Calculated properties

[LC-ωPBE-D3(BJ)/SMD//B3LYP-D4] reaction H2SO4 + Si(OH)3(OSiH3) → Si(OH)3(OS(O)2(OH)) + SiH3(OH) in aqueous solution, 1 M undissociated species in pure water, implicit solvent only (remark: checked against only a few measurements): Gibbs free energy change for the reaction at 25 °C = 19.5 kJ/mol